Computed values

crystal, system, theory, remark, VB edge position relative to E_vac on the upper side [eV], "EC − E_vac,top [eV]"
1L-NbOBr2 in the NbOI2-type phase, "ε = +2% along the halide-bridged direction, metal-oxygen chain axis held fixed, relaxed from a polar initial structure", r2SCAN meta-GGA, not checked against measurements, -5.905, -4.846